r2SCAN+rVV10 run on Cs₃YBi₂ (space group Ibam) finished: electrons per atom (filled shells, Cs 5p) = 6.0, band centre from the valence band top (filled shells, Cs 5p) = -9.88 eV, electrons per atom (filled shells, Y 4d) = 1.8, electrons per atom (filled shells, Bi 6s) = 1.7, band centre from the valence band top (filled shells, Bi 6s) = -9.60 eV, electrons per atom (filled shells, Bi 6p) = 4.4
r2SCAN+rVV10 run on Na₂BaAs₄ (space group C2/c) finished: electrons per atom (filled shells, Ba 5p) = 6.0, band centre from the valence band top (filled shells, Ba 5p) = -14.13 eV, electrons per atom (filled shells, As 4s) = 1.7, band centre from the valence band top (filled shells, As 4s) = -10.81 eV, electrons per atom (filled shells, As 4p) = 3.9, band centre from the valence band top (filled shells, As 4p) = -2.95 eV
DFT-r2SCAN run on Y₂NbPt₃Ge₄ (space group P-4m2) finished: electrons per atom (filled shells, Ge 4s) = 1.4, band centre from the Fermi level (filled shells, Ge 4s) = -9.43 eV, electrons per atom (filled shells, Ge 4p) = 2.9, band centre from the Fermi level (filled shells, Ge 4p) = -3.92 eV
DFT-r2SCAN run on NaBaPaO₄ (space group Imma) finished: electrons per atom (filled shells, O 2p) = 4.9, band centre from the valence band top (filled shells, O 2p) = -1.56 eV
DFT-r2SCAN run on AgTaO₂(SeO₃) (space group Pbcm) finished: electrons per atom (filled shells, O 2p) = 4.9, band centre from the valence band top (filled shells, O 2p) = -3.35 eV
DFT-r2SCAN run on NiAuAl4 (space group P4/mmm) finished: electrons per atom (filled shells, Ni 3d) = 8.9, band centre from the Fermi level (filled shells, Ni 3d) = -2.43 eV, electrons per atom (filled shells, Au 5d) = 9.5, band centre from the Fermi level (filled shells, Au 5d) = -6.04 eV, electrons per atom (filled shells, Al 3p) = 2.2, band centre from the Fermi level (filled shells, Al 3p) = -3.61 eV
r2SCAN+U run on Eu₂Cu(SO₄)₂(OH)₄ (space group P2₁/c) finished: electrons per atom (filled shells, Eu 5d) = 1.1, band centre from the valence band top (filled shells, Eu 5d) = -4.39 eV, electrons per atom (filled shells, Eu 4f) = 6.2, band centre from the valence band top (filled shells, Eu 4f) = -1.20 eV, electrons per atom (filled shells, Cu 3d) = 9.2, band centre from the valence band top (filled shells, Cu 3d) = -3.45 eV
r2SCAN+U run on Ba₂CoRuO₆ (space group C2/m) finished: electrons per atom (filled shells, O 2p) = 5.1, band centre from the valence band top (filled shells, O 2p) = -2.96 eV
r2SCAN+U+rVV10 run on Cs₃CuCd₂Cl₉ (space group C2/m) finished: electrons per atom (filled shells, Cl 3p) = 5.7, band centre from the valence band top (filled shells, Cl 3p) = -1.52 eV
DFT-r2SCAN run on Ba₂Pd₆PtSb (space group C2/m) finished: electrons per atom (filled shells, Sb 5s) = 1.6, band centre from the Fermi level (filled shells, Sb 5s) = -10.11 eV, electrons per atom (filled shells, Sb 5p) = 3.4, band centre from the Fermi level (filled shells, Sb 5p) = -3.64 eV
DFT-r2SCAN run on HfPtCuAl (space group F-43m) finished: electrons per atom (filled shells, Hf 5d) = 3.2, band centre from the Fermi level (filled shells, Hf 5d) = -3.14 eV, electrons per atom (filled shells, Pt 5d) = 8.9, band centre from the Fermi level (filled shells, Pt 5d) = -4.32 eV, electrons per atom (filled shells, Cu 3d) = 9.7, band centre from the Fermi level (filled shells, Cu 3d) = -3.37 eV
DFT-r2SCAN run on Cs₂Al₂As₂O₇ (space group Imm2) finished: electrons per atom (filled shells, Cs 5p) = 5.9, band centre from the valence band top (filled shells, Cs 5p) = -7.20 eV, electrons per atom (filled shells, Al 3p) = 0.8, band centre from the valence band top (filled shells, Al 3p) = -3.91 eV, electrons per atom (filled shells, As 4s) = 1.2, band centre from the valence band top (filled shells, As 4s) = -6.96 eV
r2SCAN+U run on Ba₂CaV₂Si₄O₁₄ (space group P1) finished: electrons per atom (filled shells, O 2p) = 5.1, band centre from the valence band top (filled shells, O 2p) = -4.77 eV
r2SCAN+rVV10 run on K₃IBr₂ (space group P-3m1) finished: electrons per atom (filled shells, K 3p) = 6.0, band centre from the valence band top (filled shells, K 3p) = -12.24 eV, electrons per atom (filled shells, I 5p) = 5.7, band centre from the valence band top (filled shells, I 5p) = -0.58 eV, electrons per atom (filled shells, Br 4p) = 5.8, band centre from the valence band top (filled shells, Br 4p) = -1.28 eV
DFT-r2SCAN run on NiTiVS₄ (space group Cm) finished: electrons per atom (filled shells, S 3p) = 4.7, band centre from the valence band top (filled shells, S 3p) = -3.87 eV
DFT-r2SCAN run on La2(CN2)3 (space group C2/m) finished: electrons per atom (filled shells, La 5d) = 1.2, band centre from the valence band top (filled shells, La 5d) = -3.66 eV, electrons per atom (filled shells, La 4f) = 0.2, band centre from the valence band top (filled shells, La 4f) = -2.26 eV, electrons per atom (filled shells, C 2p) = 1.9, band centre from the valence band top (filled shells, C 2p) = -4.64 eV